Computed values

DFT-r2SCAN gives the (100) surface of FeScO3 (Pnma) (on: anion) an adsorption energy of H on an anion of -0.59 eV.
r2SCAN+U gives the (010) facet of Li4Co3Ti3O7(TeO6)(TeO3) (Cm) an adsorption energy of H on an anion of -0.74 eV.
DFT-r2SCAN gives zircon-type scandium vanadate(100) surface (I41/amd) an adsorption energy of H on an anion of 0.13 eV.
r2SCAN+U predicts that Li4Ti7O16(021) surface (Pnnm) has an adsorption energy of H on an anion of -0.37 eV.
r2SCAN+U predicts that the (001) surface of BaV10O17 (C2/c) has an adsorption energy of H on an anion of -0.71 eV.
DFT-r2SCAN gives the (010) surface of Ti2Sn3O10 (Cmm2) an adsorption energy of H on an anion of -1.07 eV.
r2SCAN+U gives α-cobalt metavanadate(201) surface an adsorption energy of H on an anion of -0.91 eV.
DFT-r2SCAN predicts that the (100) facet of Cs2TiO(P2O7) (Pnma) has an adsorption energy of H on an anion of 0.64 eV.
r2SCAN+U predicts that the (001) surface of LiCr(PO4)F (P-1) (on: anion) has an adsorption energy of H on an anion of -1.58 eV.
r2SCAN+U+rVV10 gives Li3CrV2O6(100) surface (C2/m) an adsorption energy of H on an anion of 0.50 eV.
r2SCAN+U predicts that CoTe2O5(011) surface (Pnma) (on: anion) has an adsorption energy of H on an anion of 0.05 eV.
r2SCAN+U gives cubic double perovskite barium zinc tungstate(111) surface (on: anion) an adsorption energy of H on an anion of -0.04 eV.
DFT-r2SCAN gives the (11-20) surface of MgHfO3 (R3c) an adsorption energy of H on an anion of 0.79 eV.
r2SCAN+U predicts that the (100) surface of NdCrO3 (Pnma) has an adsorption energy of H on an anion of -0.46 eV.
r2SCAN+U gives Zn3MnFe8O16(110) surface (P-4m2) an adsorption energy of H on an anion of -1.08 eV.
DFT-r2SCAN gives the (100) surface of ZrSnO4 (Cmmm) an adsorption energy of H on an anion of -0.70 eV.
r2SCAN+U predicts that the (010) surface of Mg2CoTa2O8 (C2/c) (on: anion) has an adsorption energy of H on an anion of 0.87 eV.
DFT-r2SCAN predicts that the (010) facet of CaNb2O6 (calcium metaniobate) (Pbcn) has an adsorption energy of H on an anion of 0.81 eV.
r2SCAN+U gives Li5Ni3Ti2O10(-121) surface (P-1) an adsorption energy of H on an anion of -1.54 eV.
r2SCAN+U predicts that LaWO4(010) surface (P2/c) (on: anion) has an adsorption energy of H on an anion of -0.13 eV.
DFT-r2SCAN predicts that monoclinic hafnia(11-1) surface (P21/c) (on: anion) has an adsorption energy of H on an anion of 1.20 eV.
r2SCAN+U predicts that perovskite DyVO3(100) surface (on: anion) has an adsorption energy of H on an anion of 0.04 eV.
r2SCAN+U predicts that NaV2O4(001) surface (Pmmn) (on: anion) has an adsorption energy of H on an anion of -0.83 eV.
DFT-r2SCAN predicts that the (010) facet of Ca2PbO4 (calcium plumbate) (Pbam) (on: anion) has an adsorption energy of H on an anion of -0.77 eV.